compound & space group & functional & result \\
\hline
KPt2Al & P63/mmc & DFT (r2SCAN) & shear modulus 17 GPa; Young's modulus 45 GPa \\
MoCrB$_{8}$ & P2/m & DFT (r2SCAN) & formation energy -0.20 eV per atom \\
lithium magnesium germanate (Li$_{2}$MgGeO$_{4}$) & C222$_{1}$ & DFT (r2SCAN) & formation energy -2.35 eV per atom \\
Sr2FeOsO6 & I4/m & PBE with spin-orbit coupling in second variation & anisotropy constant K in PBE 5.73 MJ/m³; anisotropy energy per magnetic atom in PBE 2.177 meV; orbital moment of the most magnetic atom in PBE 0.074 μB \\
phosphonitrile chloride (PNCl$_{2}$) & Pna2$_{1}$ & r²SCAN+rVV10, for one domain at 0 K & size of the longitudinal piezoelectric coefficient d along c 5.7 pC/N \\
Sb$_{2}$(HPO$_{3}$)$_{3}$ & P-1 & r²SCAN+rVV10 & formation energy -1.64 eV per atom \\
U$_{11}$N$_{9}$ & C2/m & DFT (r2SCAN) & volume 15.5 Å³ per atom \\
ordered Rb$_{0.25}$K$_{0.75}$Cl & Pm-3m & r²SCAN+rVV10 & magnetic moment 0.00 μB per atom \\
MnTiO4 & Pmmm & r²SCAN+U & shear modulus 122 GPa; Young's modulus 313 GPa \\
Mg$_{3}$IrO$_{6}$ & R3 & DFT (r2SCAN) & largest atomic moment 1.14 μB; magnetisation 0.00 T; lead of parallel spins over the best other order -46.8 meV per magnetic atom \\
HoCd$_{2}$Si$_{2}$ & I4/mmm & DFT (r2SCAN) & density 7.25 g/cm³; energy above competing phases 214 meV/atom; states at Fermi level 0.27 per eV per atom \\
CsLaTiO$_{4}$ & P4/nmm & DFT (PBE) & formation energy -2.90 eV per atom \\